DFT results

Formula, Symmetry, System, Method, Remark, Result, lab value
hexagonal V3AuC2, P63/mmc, -, r²SCAN, -, magnetization M 0.00 μB per atom, -
BaZr2As, Cmcm, -, r²SCAN, -, formation energy -0.74 eV atom⁻¹, -
B1 baria, -, -, LDA, -, bulk modulus K 86 GPa, "bulk modulus = 72 GPa (rock salt, 280 K, adiabatic, Hill average of single-crystal constants, ultrasonic pulse)"
Sc4BiSb3, Pm-3m, -, r2SCAN+rVV10, -, volumetric mass density 6.12 g/cm³; E_compound − E_competing phases 7 meV/atom; cohesive energy E_c 4.53 eV atom⁻¹; density of states at the Fermi energy 0.15 per eV per atom, -
hexagonal ReNiSiP, P63mc, -, r²SCAN, -, volumetric mass density 9.47 g/cm³; E_compound − E_competing phases 129 meV/atom; cohesive energy E_c 5.40 eV atom⁻¹; density of states at the Fermi energy 0.33 per eV per atom, -
tetragonal W5Ge3 (101) surface, I4/mcm, -, r²SCAN, -, specific surface energy 1.56 J/m², -
Ca3WO6, P21/c, (10-2) surface, r²SCAN, perhaps lowered by a distortion, specific surface energy 1.14 J/m², -
orthorhombic AgZn2AlTe4, Pmn21, -, r²SCAN, -, formation energy -0.49 eV atom⁻¹, -
rhombohedral YWN3, R3c, -, r²SCAN, -, magnetization M 0.00 μB per atom, -
monoclinic CsTeO3F, P21/c, -, r2SCAN+rVV10, -, STH binding energy 1.21 eV; self-trapped hole level depth 2.63 eV, -
tetragonal Lu2UHfO8, I-4m2, -, HSE06, -, calculated smallest valence-to-conduction band separation at the same k-point 3.25 eV; volumetric mass density 10.66 g/cm³; E_compound − E_competing phases 38 meV/atom, -
triclinic NaWS4, P1, -, r2SCAN+rVV10, -, atomic volume 21.2 Å³ per atom, -